DFT results

Compound	Case	Method	Remark	Result
adsorbed RuO(OH) on Ru(10-15)	-	r²SCAN+rVV10//rev-vdW-DF2	the same calculation in rev-vdW-DF2 missed its lab check	ΔEf (vs. Ru(s), H2O(g), H2(g)) -1.06 eV
adsorbed AlHBr on Mo(110)	-	rev-vdW-DF2	this method missed its lab check; a bond is so stretched that an adsorbate may be little more than its pieces; some starts fell apart, so it may be short-lived	ΔE_form with Al(s) and HBr(g) as reference states -2.84 eV
one added water molecule (whole or as two hydroxyls) in amorphous InGaZnO4 of low density (5.53 g/cm³)	at a site beside a void where it rests at charge 0 as two hydroxyls, with O bonded to Ga at 1.97 Å, In at 2.15 Å, and O bonded to Ga at 1.93 Å, In at 2.16 Å, Fermi level at the conduction band minimum, against water vapour	HSE06 (relaxed in HSE06)	a learned potential made the glass; not checked against measurements, and a related check on crystals missed; without dispersion; one site in one model	formation energy of the defect in the 0 charge state -0.63 eV